First-principles data

- FeGe2Rh [Pmc2_1, #26]: r2SCAN free-carrier plasma frequency 2.82 eV, rms electron group velocity at EF 3.23 ×10⁵ m/s, resistivity–mean free path product (ρλ) 22.1 ×10⁻¹⁶ Ω m², minimum unscreened plasma frequency 1.67 eV, highest plasma frequency ωp in any direction 3.39 eV, ρ × λ (best axis) 16.5 ×10⁻¹⁶ Ω m²
- Na2NiO6Pd2 [C2/m, #12]: r²SCAN+U n-type DOS effective mass 3.7 m0, conduction band effective density of states Nc at 300 K 1.8e+20 per cm³, ΔE to next CB (same spin) 0.04 eV, mh* 11 m0, valence band DOS mass 12 m0, 300 K effective density of valence-band states NV 1e+21 per cm³
- Hf3Ru4Ga [R-3m]: r2SCAN DOS at EF with SOC 0.44 per eV per atom
- AgNpO5Se [P-1, #2]: r²SCAN+U energy above the hull (EAH) 0.0 meV atom⁻¹, theoretical density 7.02 g/cm^3
- Fr2PaPo3 [C2/m, #12]: r²SCAN+rVV10 mean Bader basin volume V_Bader of Fr 46.9 Å^3, mean Bader basin volume V_Bader of Pa 26.0 Å^3, mean Bader basin volume V_Bader of Po 56.3 Å^3
- MgPd6Sb2 [P-62m]: r2SCAN ρλ along the worst axis 20.5 ×10⁻¹⁶ Ω m²
- La3P5Ti [P6_3/mcm, #193]: r2SCAN magnitude of e²qQ/h at the Ti site 16.3 MHz, position of the highest-frequency peak in the titanium NQR spectrum 3.49 MHz
- ScNi5Si2 [Immm]: r2SCAN density of electronic states at εF 0.49 per eV per atom